1. one added water molecule (whole or as two hydroxyls) in amorphous Ga-Zn oxide (Ga:Zn = 1:2), at a site beside a void where it rests at charge 0 as two hydroxyls, with O bonded to Ga at 1.90 Å, Zn at 2.02 Å, Zn at 2.43 Å, and O bonded to Zn at 1.96 Å, Zn at 1.97 Å: HSE (remark: a learned potential made the glass; not checked against measurements, and a related check on crystals missed; one site in one model) energy of two hydroxyls relative to the intact molecule -0.35 eV
2. one added water molecule (whole or as two hydroxyls) in amorphous In-Zn oxide (In:Zn = 1:1), at a site beside a void where it rests at charge 0 as two hydroxyls, with O bonded to Zn at 1.96 Å, In at 2.11 Å, and O bonded to In at 2.22 Å, In at 2.23 Å, In at 2.55 Å: HISS (remark: a learned potential made the glass; not checked against measurements, and a related check on crystals missed; one site in one model) energy of two hydroxyls relative to the intact molecule -0.81 eV
3. water molecule taken up intact or as two OH groups by an amorphous oxide of indium, gallium and zinc in the atomic ratio 1:1:2, mean over sites next to voids: HSE06 (relaxed in HSE06) (remark: a learned potential made the glass; not checked against measurements, and a related check on crystals missed) energy of two hydroxyls relative to the intact molecule -0.57 eV
4. one added water molecule (whole or as two hydroxyls) in amorphous In-Ga oxide (In:Ga = 3:1), at a site beside a void where it rests at charge 0 as two hydroxyls, with O bonded to Ga at 1.95 Å, In at 2.14 Å, In at 2.30 Å, and O bonded to Ga at 1.88 Å, In at 2.24 Å: r²SCAN (remark: a learned potential made the glass; not checked against measurements, and a related check on crystals missed; one site in one model; includes a lasting rearrangement of the glass) energy of two hydroxyls relative to the intact molecule -0.52 eV